Simulation summary

We ran rev-vdW-DF2 on a (10-10) film of Y3Sb2Te (about 11 Å thick ({211} on the underlying cubic axes), with Sc for the outermost Y) and found that its vacuum work function is 4.02 eV.
We ran r2SCAN+rVV10 on a 2D slab of BrCr2ITe2 (Pmm2, no. 25) (2 layers) and found that its magnetization M is 1.02 Bohr magnetons per atom.
We ran HSE06 hybrid DFT on In substituting for Ag in α-AgGaO2 (R-3m) (1 in 13) and found that its theoretical largest Eg near the Fermi energy is 1.704 eV and its theoretical E_LUMO − E_HOMO is 1.704 eV. In the lab, undoped AgGaO2 (α, delafossite, R-3m) shows a band gap of 2.38 eV.
When the neutral Bi vacancy (site 1 of 3) in Bi3SbY4 (P2/c, no. 13) (32-atom cell) is calculated with DFT-LDA (remark: doubtful: the average over energy may be far from the value at the Fermi level itself, and can even change the other way), the electronic density of states near the Fermi level (within about 0.4 eV) is 0.279 states/eV per atom.
We ran MACE-MPA-0 (machine-learned potential) on the (101) surface of TiNb2Ga4 (I4/mmm) (4.2 Å film) and found that its γ_surf is 1.24 J m⁻².
When B3Nb2V2 (C2/m, no. 12) is calculated with r2SCAN meta-GGA, the cell volume per atom is 12.3 Å³/atom.
We ran r2SCAN meta-GGA on a Na dopant on an Al site in AlPt3 (I4/mcm, no. 140) (1 in 8) and found that its substitutional energy is 2.70 eV.
We ran r2SCAN meta-GGA on a (0001)-oriented film of Sc3Zr (about 8 Å thick, with Hf for the outermost Sc) and found that its vacuum work function is 4.30 eV.
When PtCu2Ag3 (Cm) is calculated with PET-OMAD-S (machine-learned potential), the bulk modulus is 146 GPa.
We ran r2SCAN meta-GGA on the (11-20) surface of CaVB4 (P6/mmm) (4.5 Å film) and found that its vacuum work function is 3.56 eV.
We ran rVV10 on ditin trioxide (C2/m, no. 12) and found that its effective mass of electrons is 0.34 m_e.
We ran DFT (PBEsol) on HfP6Y5 (C2/m, no. 12) and found that its electronic density of states near the Fermi level (within about 0.4 eV) is 0.192 states/eV per atom.